Computed values

We ran DFT-r2SCAN on an O atom (bonded to 2 In and 2 Ga; 3.80 Å from the defect) at interstitial H (charge -1; as H on metal; nearest metals In at 1.7 Å, In at 2.1 Å, In at 2.9 Å, Ga at 3.0 Å and In at 3.6 Å) in a-InGaO (In:Ga = 3:1) (remark: such values missed their lab check; a learned potential made the glass; usually not the lowest form at this charge; includes a lasting rearrangement of the glass) and found that its quadrupole coupling C_Q of ¹⁷O is 3.04 MHz and its field-gradient asymmetry η is 0.65.